At the r2SCAN+rVV10 level, neutral antisite La on the Ni sublattice (LaNi) in Ga3La4Ni in Pmm2, orthorhombic (32-atom supercell, elemental reference states) (remark: doubtful: it includes the strain energy of another functional's geometry) shows a defect formation enthalpy ΔHf of 1.13 eV.
According to rev-vdW-DF2, Si on the Ga site (SiGa) in Ca3GaIr2 in R-3c, rhombohedral (site fraction 1/4) has a density of states within about 0.4 eV of the Fermi energy of 0.515 states/eV per atom.
At the r2SCAN meta-GGA level, Al on the Ge site (AlGe) in GeSi4 in I41/amd, tetragonal (site fraction 1/10) shows a substitutional energy of 0.98 eV.
At the r2SCAN+rVV10 level, the (010) surface of CaNi2P4 in Fddd (11.5 Å film) shows a work function Φ of 4.01 eV.
According to r2SCAN meta-GGA, Ag on the Pd site (AgPd) (site 1 of 4) in Pd9PtZn2 in P4/mmm, tetragonal (site fraction 1/36) has a density of states within about 0.4 eV of the Fermi energy of 1.002 states/eV per atom.
At the HSE03 level, ErAu4 in I4/m shows a magnetization M of 0.51 μ_B/atom.
According to DFT-LDA, a neutral P-site vacancy (VP) in LaPSe in Pnma, orthorhombic (24-atom supercell, elemental reference states) (remark: doubtful: it includes the strain energy of another functional's geometry) has a defect formation enthalpy ΔHf of 1.45 eV.
According to r2SCAN meta-GGA, Si substituting for Ti in TiCr2 in Fd-3m (1 in 8) has a substitutional energy of 0.17 eV.
At the WC level, WPt8 in I4/mmm shows a calculated energy band gap of 0.00 eV.
According to EAM (force field), TiAu8 in I4/mmm has a G_VRH of 26.22 GPa, an E_VRH of 74.50 GPa, an elastic stiffness constant C11 of 202.2 GPa, an elastic stiffness constant C12 of 119.5 GPa, an elastic stiffness constant C13 of 147.2 GPa and an elastic stiffness constant C33 of 173.5 GPa.
According to r2SCAN meta-GGA, a C3N2Zr8(110) slab in C2/m, monoclinic (11.1-Å-thick slab) has a surface energy of 2.16 J m-2.
At the DFT (PBEsol) level, a NiSiV(010) slab in Pnma, orthorhombic (3.5-Å-thick slab) shows a mean nearest-neighbour distance of 2.302 angstrom, a distance between the top and bottom atomic planes of the slab of 2.139 angstrom and a shortest interatomic contact of 2.287 angstrom.
According to r2SCAN meta-GGA, Zn on the Cu site (ZnCu) (next to 8 Cu) in Cu4Pd3 in R-3, rhombohedral (site fraction 1/16) (remark: doubtful) has a density of states within about 0.4 eV of the Fermi energy of 0.393 states/eV per atom.
According to r2SCAN meta-GGA, a neutral N-site vacancy (VN) in CdGeIn2N4 in I-42m, tetragonal (32-atom supercell, elemental reference states) has a defect formation enthalpy ΔHf of 2.11 eV.
According to HISS, HfPV2 in Cmcm, orthorhombic has a density of states within about 0.2 eV of the Fermi energy of 0.329 states/eV per atom.
At the r2SCAN meta-GGA level, Si on the As site (SiAs) (next to 1 As, 2 Co and 1 Fe) in As4CoFe in P2/m, monoclinic (site fraction 1/16) (remark: doubtful) shows a spin polarization near EF of 21.46 %, a total magnetic moment per cell of 3 Bohr magnetons and a max. atomic spin moment ms of 0.879 Bohr magnetons.